DFT results

## CaGeF6 (space group R-3)
r2SCAN meta-GGA results
static dielectric constant: 5

## ordered AlP0.4As0.6 (space group I-4m2), -2% biaxial strain in the (110) plane
GGA-PBEsol results
remark: doubtful
static dielectric constant: 11

## wurtzite MgO (space group P63mc)
GGA-PBEsol results
static dielectric constant: 6
measured: MgO (Fm-3m): static permittivity 9.8 (at 10 GHz)

## LiAgPb2Br6 (space group R3)
r2SCAN meta-GGA results
static dielectric constant: 18

## Al2S2Se (space group Cc)
r2SCAN meta-GGA results
static dielectric constant: 8

## PNO (space group P32)
GGA-PBEsol results
static dielectric constant: 7

## AuAsO4 (space group C2/c)
r2SCAN meta-GGA results
static dielectric constant: 6

## MgAg2SiSe4 (space group Pmn21)
r2SCAN meta-GGA results
static dielectric constant: 8

## ordered K0.6Li0.4I (space group Imm2)
r2SCAN meta-GGA results
static dielectric constant: 5

## Cs3TlF4 (space group R3m)
r²SCAN+D3(BJ)-ATM results
static dielectric constant: 8

## Al2Se2Te (space group I41md), -4.5% uniaxial strain along [100], other dimensions held
r2SCAN meta-GGA results
static dielectric constant: 8

## 2H-SiC (space group P63mc), +3% shear strain between [1-100] and [11-20]
GGA-PBEsol results
static dielectric constant: 11
measured: unstrained SiC (phase not stated): static permittivity 9.72 (300 K)

## BiTeF (space group P63mc)
GGA-PBEsol results
static dielectric constant: 32

## KAgF2 (space group P63/mmc)
GGA-PBEsol results
static dielectric constant: 9

## Mg2Zn2STeSe2 (space group Pmm2)
r2SCAN meta-GGA results
static dielectric constant: 8

## B3 BeS, at 1.5 GPa
r2SCAN meta-GGA results
static dielectric constant: 7

## ordered SrSe0.8Te0.2 (space group I4/m)
r2SCAN meta-GGA results
static dielectric constant: 11

## NaBiTi2O6 (space group Pmm2)
GGA-PBEsol results
remark: doubtful: it relaxed to a cell whose proportions differ from the given one's by over 8%
static dielectric constant: 36
measured: Bi0.5Na0.5TiO3 (alloy, R3c): static permittivity 302.6 (ceramic, at 1 kHz)

## Ga2Sc2AlN5 (space group R3m), at 9 GPa
r2SCAN meta-GGA results
static dielectric constant: 37

## chalcopyrite CuBS2, -0.5% uniaxial strain along [110]
r2SCAN meta-GGA results
static dielectric constant: 9

## Pb3CdSe4 (space group C2/m), -0.75% biaxial strain in the (010) plane
GGA-PBEsol results
remark: doubtful
static dielectric constant: 85

## double perovskite Sr2AlNbO6, -0.8% uniaxial strain along [110]
r2SCAN meta-GGA results
static dielectric constant: 25
measured: unstrained Sr2AlNbO6 (Fm-3m): static permittivity 31 (ceramic, microwave frequency)

## A-type Y2O3 (space group P-3m1), at 8 GPa
GGA-PBEsol results
static dielectric constant: 16
measured: Y2O3 (Ia-3): static permittivity 15 (gate dielectric)

## Sr2AuBiO6 (space group C2/m)
r2SCAN meta-GGA results
static dielectric constant: 15

## CsTlO2 (space group R-3m), -2.25% biaxial strain in the (0001) plane
DFT-LDA results
static dielectric constant: 15

## tetragonal CsN3
GGA-PBEsol results
static dielectric constant: 6

## ordered MgS0.2Te0.8 (space group I-4m2)
GGA-PBEsol results
static dielectric constant: 8

## Rb2SrCd2S4 (space group C2/m), +2% biaxial strain in the (001) plane, other dimensions held
r2SCAN meta-GGA results
static dielectric constant: 11

## MgB2C2 (space group Pnnm), +1.8% shear strain between [010] and [001]
r2SCAN meta-GGA results
static dielectric constant: 12

## Sr2Ga2Al2TeS7 (space group Cm)
GGA-PBEsol results
static dielectric constant: 10

## Cs2PbCl2At2 (space group I4/mmm), +1% uniaxial strain along [110]
r2SCAN meta-GGA results
static dielectric constant: 11

## Ba3Hf2O7 (space group I4/mmm), +1.5% biaxial strain in the (100) plane
r2SCAN meta-GGA results
static dielectric constant: 35